- gas-phase reaction ZrCp(NMe2)3 → Zr(NMe2)3 + Cp: CCSD(T)//PBE0-D3(BJ) (remark: not checked against measurements) bond dissociation enthalpy, ΔH_298 412.0 kJ mol⁻¹
- a 5-layer stack of WS2 in AbA BaB AcA BaB AbA stacking, sites lettered from the bottom, anions in capitals: DFT (LDA) (remark: not checked against measurements) mean on-site electrostatic potential of layer 2 with respect to that of layer 1 (layers labeled from the bottom) 12.2 mV, mean on-site electrostatic potential of layer 3 with respect to that of layer 2 (layers labeled from the bottom) -76.7 mV, mean on-site electrostatic potential of layer 4 with respect to that of layer 3 (layers labeled from the bottom) 76.7 mV, mean on-site electrostatic potential of layer 5 with respect to that of layer 4 (layers labeled from the bottom) -12.2 mV
- reaction Sn(OH)2(g) → Sn(OH)(g) + OH(g): PBE0-D3(BJ)//ωB97X-D3(BJ) (remark: not checked against measurements) dissociation energy at 0 K 3.98 eV
- B at the Σ3 (111)[1-10] symmetric tilt grain boundary (coherent twin) in fcc Ir, interstitial, 3.12 solute atoms per nm²: PBEsol + spin-orbit coupling + Landauer transport (remark: the same calculation in r2SCAN missed its lab check on pure metals' clean boundaries; the solute hardly binds there; the solute's site lies off the boundary plane; may not be converged) excess specific resistance relative to the clean boundary 0.085 fΩ m², RA 0.223 fΩ m², R̄ 28.8 %, conductance per area from the Landauer formula 1.292 ×10¹⁵ S/m²